1. monoclinic Zr2WHfS8 in C2/m: RPBE D(E) averaged from about 0.4 eV below to about 0.4 eV above EF 0.377 states/eV per atom
2. Ba2SrPb3O9 in Pm: r2SCAN meta-GGA (remark: doubtful) D(E) averaged from about 0.4 eV below to about 0.4 eV above EF 0.296 states/eV per atom
3. orthorhombic Al4NiRh2Mn in Cmmm: GGA-PBE D(E) averaged from about 0.4 eV below to about 0.4 eV above EF 0.443 states/eV per atom, DOS spin polarization near EF -27.15 %, largest single-site spin moment (m_max) 1.182 μB
4. monoclinic Nb3HfN4 in Cm: r²SCAN+rVV10 D(E) averaged from about 0.4 eV below to about 0.4 eV above EF 0.305 states/eV per atom